Q: What does PET-OMAD-S (machine-learned potential) give for Bi_{Mo} (site 1 of 2) in ZrTaMo2S8 [Pmm2, No. 25] (1 of 4 replaced) (remark: doubtful: it includes the strain energy of another functional's geometry)?
A: The energy of substitution is 4.10 eV.

Q: What does DFT (LDA) give for the (11-20) surface of MgB [R-3m] (7.8 Å film)?
A: The near-Fermi-level density of states (DOS, window half-width ≈ 0.2 eV) is 0.292 states/eV per atom.

Q: What does DFT (r2SCAN) give for a neutral I vacancy (3-fold site) in Na2YAgI6 [R3] (30-atom cell)?
A: The total spin magnetic moment of the cell is 0.999 μ_B and the largest on-site spin moment is 0.202 μ_B.

Q: What does DFT-PBEsol give for Li3AcAsP [C2/m, No. 12] (remark: doubtful)?
A: The conduction-band effective mass is 0.26 m₀.

Task: estimate the DFT (r2SCAN) result for the Hf5Mn4Ru (110) surface [P4/mmm, No. 123] (thickness t = 8.9 Å).
Answer: average nearest-neighbour interatomic distance 2.707 angstrom, extent of the slab's atomic coordinates along the surface normal 7.250 angstrom and minimum atomic pair distance r_min 2.674 angstrom

Q: What does DFT (r2SCAN) give for Cd_{V} in 1T-vanadium disulfide (1 of 9 replaced)?
A: The near-Fermi-level density of states (DOS, window half-width ≈ 0.4 eV) is 0.536 states/eV per atom, the spin polarization P close to the Fermi level is 73.98 %, the total spin magnetic moment of the cell is 6.053 μ_B and the largest on-site spin moment is 1.152 μ_B.

Task: estimate the HISS+SOC result for neutral O_{i} in strontium aluminum niobate [I4/m, No. 87] (40 atoms per supercell).
Answer: theoretical widest gap in the density of states around EF 5.318 eV and theoretical E_gap (HOMO-LUMO) 5.318 eV

Task: estimate the HSE06+D3(BJ) result for a sheet of IrSnS4 [C2/m] (1 layer).
Answer: vacuum work function 6.83 eV